## amorphous InGaZnO4, O atom (bonded to 2 In and 2 Ga; 3.83 Å from the defect) at interstitial H (charge -1; as H on metal; nearest metals Ga at 1.8 Å, In at 1.9 Å, Ga at 2.7 Å, Zn at 3.0 Å and In at 3.1 Å)
LAK on r2SCAN geometries results
remark: such values missed their lab check; a learned potential made the glass; usually not the lowest form at this charge
C_Q(¹⁷O): -2.81 MHz